Computed values

DFT (r2SCAN) predicts that PbZn2O4 (space group Cmmm) has a density of 7.77 g/cm³, an energy above competing phases of 220 meV/atom and a cohesive energy of 3.58 eV/atom. DFT (r2SCAN) predicts that MnCu₂SiTe₄ (space group No. 31) has a density of 5.48 g/cm³, an energy above competing phases of 17 meV/atom and a cohesive energy of 3.32 eV/atom.